Compound & Space group & System & Method & Remark & Surface energy per unit area [J/m^2] \\
\hline
LiIrF$_6$ & #148 & (01$\bar{1}$2) face & r²SCAN & - & 0.12 \\
Bi$_6$MgO$_{12}$ & #148 & (0001) face & r²SCAN & perhaps lowered by a distortion & 0.23 \\